First-principles data

Compound	System	Method	Remark	WF at 8.9 per nm² [eV]	Mean Bader charge per adsorbate at 8.9 per nm² [e]
Al-covered Ru(10$\bar{1}$5) surface (atomic Al adlayer)	1.35 nm² of surface per periodic cell	rev-vdW-DF2	lies above a mixture of thinner and denser layers in rev-vdW-DF2	4.50	0.99